Calculated properties

Q: What does r²SCAN give for 67.6Al2O3–22.9B2O3–9.5TiO2 glass (mol%) (remark: a learned potential made the glass)?
A: The static dielectric constant is 7.82.